At the TASK level, AlFe3SiGe (space group No. 123) shows a density of states within about 0.4 eV of the Fermi energy of 0.574 states/eV per atom.
At the hybrid DFT (HSE06) level, Ni4Co4Si3Ge (space group Pm) shows a density of states within about 0.4 eV of the Fermi energy of 0.472 states/eV per atom.
At the DFT (r2SCAN) level, Mo4Cr3WMn4Ga4 (space group P-43m) (on the lattice of Mo4Cr3WMn4Al4) (remark: doubtful) shows a density of states within about 0.4 eV of the Fermi energy of 0.626 states/eV per atom, a spin polarisation of the electronic states near the Fermi level of 24.02 % and a maximum site-projected spin moment of 3.476 μB.
According to MS-B86bl, PbCdMg3O6 (space group No. 160) has a density of states within about 0.4 eV of the Fermi energy of 0.375 states/eV per atom.
At the rev-vdW-DF2 level, SnV2ZrSe8 (space group No. 164) (spins alternating (0001) planes) shows a density of states within about 0.4 eV of the Fermi energy of 0.528 states/eV per atom, a maximum site-projected spin moment of 1.272 μB and a total energy referenced to the ferromagnetically initialised calculation of -0.27 meV per V atom.
At the DFT (PBEsol) level, Zn4Au6NbTa (space group No. 123) (at 15 GPa) shows a density of states within about 0.4 eV of the Fermi energy of 0.395 states/eV per atom.
At the optB88-vdW level, CoNb4P (space group No. 124) shows a density of states within about 0.4 eV of the Fermi energy of 0.917 states/eV per atom.
According to DFT (PBEsol), Ca2NiO3F (space group P4/nmm) (on the lattice of Sr2NiO3F) has a density of states within about 0.4 eV of the Fermi energy of 0.325 states/eV per atom, a spin polarisation of the electronic states near the Fermi level of 11.27 % and a maximum site-projected spin moment of 0.665 μB.
At the MS-PBEl level, Nb3ZrSe8 (space group No. 166) (-1.2% biaxial strain in the (0001) plane) shows a density of states within about 0.4 eV of the Fermi energy of 0.491 states/eV per atom.
According to rev-vdW-DF2, HfSbTe4 (space group No. 164) (C2/m order with 0% unlike pairs) has a density of states within about 0.4 eV of the Fermi energy of 0.469 states/eV per atom and a configurational energy relative to the ordered C2/m structure containing 67% unlike pairs of -1.031 meV atom⁻¹.
At the DFT (r2SCAN) level, B7N5P2 (space group No. 160) (-1.5% biaxial strain in the (11-20) plane) shows a density of states within about 0.4 eV of the Fermi energy of 0.044 states/eV per atom, an elastic strain energy of 8.115 meV atom⁻¹ and a mean biaxial stress (tension positive) of -11.72 GPa.
At the HSE06+D3(BJ) level, W3NbS4Se4 (space group No. 44) (+3% uniaxial strain along [001]) shows a density of states within about 0.4 eV of the Fermi energy of 0.238 states/eV per atom.
At the SG4 level, Ag6PO5Br (space group No. 216) shows a density of states within about 0.4 eV of the Fermi energy of 0.443 states/eV per atom.
According to DFT (r2SCAN), Pt5Co2Ge3Si5 (space group No. 160) has a density of states within about 0.4 eV of the Fermi energy of 0.506 states/eV per atom.
According to DFT (LDA), CoHfGe (space group No. 62) has a density of states within about 0.4 eV of the Fermi energy of 0.697 states/eV per atom.
According to BEEF-vdW, Ga3Pt5 (space group No. 55) has a density of states within about 0.4 eV of the Fermi energy of 0.321 states/eV per atom.